wolframite-type magnesium tungsten oxide
functional: r2SCAN+U
ion-clamped dielectric constant: 4.06
min. optical phonon freq. (Γ point): 101 cm^-1
highest Γ-point phonon frequency including LO–TO splitting: 924 cm^-1
lowest IR-active phonon frequency: 200 cm^-1
zero-frequency birefringence: 0.99

monoclinic aluminum oxide [Cm, #8]
functional: DFT (r2SCAN)
ion-clamped dielectric constant: 2.82
min. optical phonon freq. (Γ point): 60 cm^-1
highest Γ-point phonon frequency including LO–TO splitting: 993 cm^-1
expt.: Al2O3 (phase not stated): electronic permittivity 3.05

UWO6 [R-3]
functional: r2SCANh
ion-clamped dielectric constant: 5.94
min. optical phonon freq. (Γ point): 71 cm^-1
highest Γ-point phonon frequency including LO–TO splitting: 981 cm^-1
maximum principal value of the tungsten Born effective charge tensor: 11.43 e
greatest of the three principal refractive indices: 2.47

monoclinic lithium tungsten oxide [C2/m, #12]
functional: r2SCANh
ion-clamped dielectric constant: 3.94
min. optical phonon freq. (Γ point): -204 cm^-1
highest Γ-point phonon frequency including LO–TO splitting: 914 cm^-1

BiGaO3 [Pc]
functional: DFT (r2SCAN)
ion-clamped dielectric constant: 5.04
min. optical phonon freq. (Γ point): 54 cm^-1
highest Γ-point phonon frequency including LO–TO splitting: 721 cm^-1
mean wavenumber of the polar vibrational modes: 89 cm^-1

tetragonal BiIn2Te4 [I4/m, #87]
functional: HSE06, on the structure from r2SCAN+rVV10
ion-clamped dielectric constant: 10.70

Sb3O3(BO3) [P63/m]
functional: hybrid DFT (HSE06)
ion-clamped dielectric constant: 2.92
min. optical phonon freq. (Γ point): 9 cm^-1
highest Γ-point phonon frequency including LO–TO splitting: 1364 cm^-1

trigonal MgBe2As2 [P-3m1, #164]
functional: HSEsol
ion-clamped dielectric constant: 9.45
min. optical phonon freq. (Γ point): 102 cm^-1
highest Γ-point phonon frequency including LO–TO splitting: 512 cm^-1

DyNbO4 [I41/a]
functional: DFT (r2SCAN)
ion-clamped dielectric constant: 4.45
min. optical phonon freq. (Γ point): 106 cm^-1
highest Γ-point phonon frequency including LO–TO splitting: 828 cm^-1
mean wavenumber of the polar vibrational modes: 179 cm^-1

PbTi3O7 [I-4m2]
functional: r2SCANh
ion-clamped dielectric constant: 6.32
min. optical phonon freq. (Γ point): -205 cm^-1
highest Γ-point phonon frequency including LO–TO splitting: 788 cm^-1

Al6WO12 [R-3]
functional: DFT (r2SCAN)
ion-clamped dielectric constant: 3.85
min. optical phonon freq. (Γ point): 197 cm^-1
highest Γ-point phonon frequency including LO–TO splitting: 896 cm^-1

rhombohedral Ba2Hg6ZrTi7O24 [R3, #146]
functional: r2SCANh
ion-clamped dielectric constant: 5.77
min. optical phonon freq. (Γ point): 59 cm^-1
highest Γ-point phonon frequency including LO–TO splitting: 819 cm^-1

orthorhombic lithium tantalate [Pnma, #62]
functional: r2SCANh
ion-clamped dielectric constant: 4.36
min. optical phonon freq. (Γ point): -39 cm^-1
highest Γ-point phonon frequency including LO–TO splitting: 912 cm^-1
expt.: LiTaO3 (R3c): electronic permittivity 4.527 (single crystal, along c, 300 K, polarized infrared reflectivity)

hexagonal AlNb3O6 [P6322, #182]
functional: r2SCANh
ion-clamped dielectric constant: 8.61
min. optical phonon freq. (Γ point): 94 cm^-1
highest Γ-point phonon frequency including LO–TO splitting: 765 cm^-1

orthorhombic HgSi2O5 [Pbcn, #60]
functional: r2SCAN0
ion-clamped dielectric constant: 2.56
min. optical phonon freq. (Γ point): -24 cm^-1
highest Γ-point phonon frequency including LO–TO splitting: 1315 cm^-1

LiI [Fm-3m]
functional: DFT (r2SCAN)
ion-clamped dielectric constant: 3.85
expt.: electronic permittivity 3.89 (low temperature)